* reaction Mo(N(CH3)2)4(g) → Mo(s) + 4 HCN(g) + 4 H2(g) + 4 CH3(g): ωB97M(2) with measured sublimation enthalpies (remark: the same calculation in ωB97M-V missed its lab check) reaction enthalpy at 298 K 10.69 eV
* the reaction Co(iPr-amd)2(g) + 2 SiH2Cl2(g) → CoSi2(s) + 2 CH3CCH(g) + 4 CH3CN(g) + C2H4(g) + 5 H2(g) + 4 HCl(g), iPr-amd: N,N'-diisopropylacetamidinate: ωB97M-V with measured sublimation enthalpies and rev-vdW-DF2's formation energy of the solid (remark: this method missed its lab check) reaction enthalpy at 298 K 10.69 eV